{"compound": "Cs2CuTaSe4", "space_group": "Fddd", "method": "r2SCAN+rVV10", "ρ [g/cm3]": 5.20, "cohesive energy E_c [eV per atom]": 4.26}
{"compound": "Cu₃MnO₄", "space_group": "#12", "method": "r2SCAN+U", "magnetic moment [μ_B/atom]": 0.00}